Simulation summary

r²SCAN predicts that TiO (space group P-62m) has a DOS within ~0.2 eV of EF of 0.109 states/eV per atom.
TM gives Ta4Mo3 (space group R3m) a DOS within ~0.2 eV of EF of 0.850 states/eV per atom.
GGA-PBEsol predicts that Pd₂Ag₂Ba₂Sb₃ (space group I4̄m2) has a DOS within ~0.2 eV of EF of 0.217 states/eV per atom, a Hill shear modulus of 26.58 GPa, an E_Hill of 69.75 GPa, a stiffness matrix element C11 of 105.2 GPa, a stiffness matrix element C12 of 32.75 GPa and a stiffness matrix element C13 of 45.22 GPa.
SCAN+rVV10 gives Cu₂AlYO₂Se₂ (space group P4mm) a DOS within ~0.2 eV of EF of 0.059 states/eV per atom.
r²SCAN predicts that Cu3Au-type Ir₃Sc has a DOS within ~0.2 eV of EF of 0.978 states/eV per atom, an average Fermi velocity of 4.101 10⁵ m/s, a Hill shear modulus of 121.3 GPa, an E_Hill of 315.6 GPa, a stiffness matrix element C11 of 354.6 GPa and a stiffness matrix element C12 of 219.4 GPa.
rev-vdW-DF2 predicts that MnTiTe₄ (space group P3̄m1) has a DOS within ~0.2 eV of EF of 0.608 states/eV per atom, a spin polarization P close to the Fermi level of -24.06 %, a maximum atom-resolved spin moment of 2.776 μ_B, an E_MCA (positive: easy axis, negative: easy plane) of 0.313 meV per atom, a volumetric magnetocrystalline anisotropy Kmc (positive for easy axis, negative for easy plane) of 1.950 MJ/m³ and a μ_orb of the most magnetic element of 0.072 μ_B.
r²SCAN gives TiIrO3 (space group R-3m) (remark: doubtful: it relaxed to a cell whose proportions differ from the given one's by over 8%) a DOS within ~0.2 eV of EF of 0.485 states/eV per atom, a spin polarization P close to the Fermi level of 70.20 % and a maximum atom-resolved spin moment of 1.444 μ_B.
WC gives Pt2CuZn (space group I4/mmm) a DOS within ~0.2 eV of EF of 0.360 states/eV per atom and an average Fermi velocity of 7.819 10⁵ m/s.
TASK gives Al₅IrTa₂ (space group C2/m) a DOS within ~0.2 eV of EF of 0.425 states/eV per atom.
LDA predicts that C49 titanium disilicide has a DOS within ~0.2 eV of EF of 0.266 states/eV per atom.
GGA-PBEsol gives Sn₄AgAuPtCo (space group Cm) (on the lattice of CoNiAuAgSn4) a DOS within ~0.2 eV of EF of 0.469 states/eV per atom.
vdW-DF-cx predicts that Pb₂La₄O (space group I4/mmm) (-2.4% uniaxial strain along [100]) has a DOS within ~0.2 eV of EF of 1.163 states/eV per atom.
r2SCAN+SOC gives CoRh₄Zr₅ (space group P4/mmm) a DOS within ~0.2 eV of EF of 0.998 states/eV per atom.
GGA-PBEsol gives FeCo4Pt (space group P6/mmm) (+3% shear strain between [0001] and [11-20]) a DOS within ~0.2 eV of EF of 0.800 states/eV per atom, a spin polarization P close to the Fermi level of -65.44 %, a maximum atom-resolved spin moment of 2.677 μ_B, a strain energy of 1.728 meV per atom and a shear stress σs of 1.613 GPa.
r2SCAN+rVV10 gives Fe₃GeO₄ (space group I4̄2m) (remark: not the ground state) a DOS within ~0.2 eV of EF of 0.350 states/eV per atom, a spin polarization P close to the Fermi level of -100 % and a maximum atom-resolved spin moment of 3.604 μ_B.
SCAN gives Pt₂TaS₂Se₄ (space group P3m1) (on the lattice of TaSn2S2Se4) a DOS within ~0.2 eV of EF of 0.258 states/eV per atom.
GGA-PBEsol gives Mo₆Ta (space group I4/mmm) a DOS within ~0.2 eV of EF of 0.494 states/eV per atom.
GAM predicts that PdNiFe₂ (space group P4/nmm) has a DOS within ~0.2 eV of EF of 0.775 states/eV per atom, a spin polarization P close to the Fermi level of -62.15 % and a maximum atom-resolved spin moment of 2.985 μ_B.
MS-B86bl gives ScTi2Cr3 (space group P4/mmm) (remark: not the ground state) a DOS within ~0.2 eV of EF of 0.927 states/eV per atom, a spin polarization P close to the Fermi level of -76.02 % and a maximum atom-resolved spin moment of 2.358 μ_B.
SCAN gives Sb₂GaP₃ (space group Immm) a DOS within ~0.2 eV of EF of 0.390 states/eV per atom.
AM05 gives δ-Al₃Pd₂ (space group P3̄m1) a DOS within ~0.2 eV of EF of 0.234 states/eV per atom.
vdW-DF-cx predicts that Ru₅Mo (space group Cmmm) has a DOS within ~0.2 eV of EF of 1.113 states/eV per atom.
LDA gives Sn₃GaIn₂Ag₂ (space group C222) (-1% biaxial strain in the (100) plane) a DOS within ~0.2 eV of EF of 0.354 states/eV per atom.
revTPSS gives ZnCs₂Cl₃F₂ (space group Amm2) (+1% uniaxial strain along [010]) a DOS within ~0.2 eV of EF of 1.121 states/eV per atom.